Simulation summary

We ran r2SCAN on BaZrB$_{2}$O$_{6}$ (space group Pmn2$_{1}$) and found that its formation energy is -3.09 eV per atom.

We ran HSE06 on AgScS$_{2}$ (space group P$\bar{3}$m1) and found that its computed minimum direct energy gap is 2.27 eV.

We ran r2SCAN on W$_{2}$Ir$_{3}$Zn (space group P$\bar{6}$m2) and found that its formation energy is -0.22 eV per atom.

When 3R-GaSe is calculated with DD-RSH-CAM with spin-orbit coupling, the computed smallest vertical gap relative to the band gap E$_{g}$, both from DD-RSH-CAM is 0.09 eV.

When MgHfBi (space group I4/mmm) is calculated with isotropic Eliashberg theory in PBEsol, the isotropic Migdal–Eliashberg critical temperature is 0.0 K.

When CsVN$_{2}$ (space group Fd$\bar{3}$m) is calculated with r2SCAN, the average electron effective mass is 0.38 m_e.

When C$_{2}$ON$_{2}$ (space group Cmc2$_{1}$) is calculated with r²SCAN+rVV10, the computed band-gap energy is 2.99 eV.

When KBi(IO$_{3}$)$_{4}$ (space group Pnc2) is calculated with r²SCAN+rVV10, the D$_{calc}$ is 5.75 g/cm³, the E$_{compound}$ − E$_{competing}$ phases is -5 meV/atom and the cohesive energy per atom is 3.14 eV per atom.

When Li2NH (space group P21/m) is calculated with r²SCAN+D3, the D$_{calc}$ is 1.59 g/cm³ and the E$_{compound}$ − E$_{competing}$ phases is 20 meV/atom. Experiment gives Li2NH (phase not stated) a density of 1.48 g/cm³.

When Y$_{2}$O$_{2}$(CN$_{2}$) (space group P$\bar{3}$m1) is calculated with r2SCAN, the conduction-band density of states effective mass is 0.84 m_e, the minimum directional electron effective mass is 0.66 m_e, the electron effective mass in the heaviest direction is 1.55 m_e, the splitting between the lowest and next conduction bands at the conduction band minimum is 1.38 eV, the DOS effective mass m$_{d}$* for holes is 8.55 m_e and the smallest principal effective mass of holes is 2.95 m_e.

We ran r2SCAN on LaFe$_{2}$Si$_{2}$ (space group I4/mmm) and found that its D$_{calc}$ is 5.94 g/cm³, its E$_{compound}$ − E$_{competing}$ phases is 26 meV/atom and its cohesive energy per atom is 5.00 eV per atom.

We ran r2SCAN on La6YTh (space group Fm-3m) and found that its formation energy is 0.04 eV per atom.

We ran HSE06 on ordered Mg$_{0.5}$Hg$_{0.5}$O (space group R$\bar{3}$m) and found that its net magnetization is 0.00 μ_B/atom.

We ran HSE06 on AcTaO$_{4}$ (space group C2/c) and found that its computed band-gap energy is 6.25 eV.

We ran r2SCAN on U2Ru3Ga (space group R-3m) and found that its formation energy is -0.39 eV per atom.

We ran PET-MAD, harmonic (on a structure that the potential relaxed and DFT didn't) on Tl$_{3}$SrCl$_{5}$ (space group Cm) and found that its minimum optical mode frequency at Γ from a machine-learning force field (MLFF, imaginary modes negative) is 21 cm-1, its MLIP highest zone-center phonon frequency without the non-analytical correction is 184 cm-1, its lowest phonon frequency at cell-doubling wavevectors from a machine-learning potential (negative if imaginary) is -5 cm-1 and its upper limit of the phonon spectrum predicted by an ML potential is 197 cm-1.